First-principles data

ordered GeTe$_{0.5}$Se$_{0.5}$ in P2$_1$/m was studied in r2SCAN+rVV10, where its total magnetic moment per atom equals 0.00 μB per atom.

AlYZn$_2$ in Fm$\bar{3}$m was studied in DFT (r2SCAN), where its total magnetic moment per atom equals 0.00 μB per atom.

Within r2SCAN+rVV10, Na4ZrTe4 in Pnma is found to have a total magnetic moment per atom of 0.00 μB per atom.

Within r2SCAN+D4, GeTe$_7$Y$_2$ in Cmmm is found to have a total magnetic moment per atom of 0.00 μB per atom.

Ba$_2$BiO$_6$V in Cmc2$_1$ was studied in DFT (PBEsol), where its total magnetic moment per atom equals 0.00 μB per atom.

Cs2GeTe2S in P-1 was studied in r2SCAN+rVV10, where its total magnetic moment per atom equals 0.00 μB per atom.

ScTiN2 in I41/amd was studied in hybrid DFT (HSE06), where its total magnetic moment per atom equals 0.03 μB per atom.

La$_2$Mg in P$\bar{3}$m1 was studied in DFT (r2SCAN), where its total magnetic moment per atom equals 0.00 μB per atom.